DFT results

* silicon carbide in No. 4: r2SCAN, without spin-orbit coupling, over all directions conduction-band effective mass 0.42 mₑ [lab value: SiC (α, P63mc): electron mass = 0.6 m_e (averaged effective mass)]